- Sr₈SnPbO₁₂ (R3̄, rhombohedral): HSE (remark: doubtful: it includes the strain energy of another functional's geometry) energy of mixing ΔE_mix (reference states: Sr₄SnO₆ and Sr₄PbO₆, both in space group R3̄c) 0.534 meV/atom